silver(II) sulfate (P-1), neutral oxygen vacancy (site 2 of 4), 36-site supercell | DFT-PBEsol | electronic density of states near the Fermi level (within about 0.4 eV) 0.287 states/eV per atom
Ti2RuB2 (P4/mbm) | r²SCAN+SOC | electronic density of states near the Fermi level (within about 0.4 eV) 0.232 states/eV per atom
ordered La3AsSe0.5S1.5 (C2/m), neutral antisite sulfur on the arsenic sublattice, 36-site supercell | DFT-HSE06 | electronic density of states near the Fermi level (within about 0.4 eV) 0.380 states/eV per atom
Ba2CaAu (R3m), Rb substituting for Ba (12-fold site), 25% Rb | HISS | electronic density of states near the Fermi level (within about 0.4 eV) 0.814 states/eV per atom
BaSr8MgLa2 (Imm2) | HSE03 | electronic density of states near the Fermi level (within about 0.4 eV) 1.409 states/eV per atom
V2Sn3Te10 (C2/m) | DFT-HSE06 | electronic density of states near the Fermi level (within about 0.4 eV) 0.412 states/eV per atom | spin polarization around the Fermi energy 0.82 % | largest atomic spin magnetic moment 1.807 μB
La3Au2Cu4 (C2/m), neutral antisite lanthanum on the gold sublattice, 27-site supercell | DFT-HSE06 | electronic density of states near the Fermi level (within about 0.4 eV) 0.614 states/eV per atom
La2Ni3AuAs4 (P-4m2), neutral H interstitial, 30-atom cell | DFT-PBEsol | electronic density of states near the Fermi level (within about 0.4 eV) 0.416 states/eV per atom
TiTaW2 (P4mm), neutral antisite tungsten on the titanium sublattice, 32-site supercell | DFT-r2SCAN | electronic density of states near the Fermi level (within about 0.4 eV) 0.971 states/eV per atom
Zr7C3N4 (C2/m), neutral N interstitial, 42-atom cell | DFT (LDA) | electronic density of states near the Fermi level (within about 0.4 eV) 0.262 states/eV per atom
Ti4GeC2P (P-6m2), neutral C interstitial, 32-atom cell | DFT-PBEsol | electronic density of states near the Fermi level (within about 0.4 eV) 0.344 states/eV per atom
Pt2Te3 (R-3m), platinum-site gallium (next to 6 Te), doped with 6.25% gallium | DFT-PBEsol | electronic density of states near the Fermi level (within about 0.4 eV) 0.337 states/eV per atom
ordered Ge1.5Si1.5C2 (Imm2), germanium-site phosphorus (site 1 of 3), on 1 of 15 sublattice sites | DFT-PBEsol (remark: doubtful: it relaxed to a cell whose proportions differ from the given one's by over 8%) | electronic density of states near the Fermi level (within about 0.4 eV) 0.198 states/eV per atom
NbCuSe2 (P6_3mc) | optB88-vdW | electronic density of states near the Fermi level (within about 0.4 eV) 0.108 states/eV per atom
Y2SnS (I41/amd) | DFT-PBEsol | electronic density of states near the Fermi level (within about 0.4 eV) 0.304 states/eV per atom | Hill shear modulus 39.03 GPa | Hill-averaged Young's modulus 99.29 GPa | elastic stiffness coefficient c11 171.4 GPa | elastic stiffness coefficient c12 21.84 GPa | elastic stiffness coefficient c13 18.43 GPa
Zr3Co (Cmcm) | r²SCAN+rVV10 | electronic density of states near the Fermi level (within about 0.4 eV) 1.124 states/eV per atom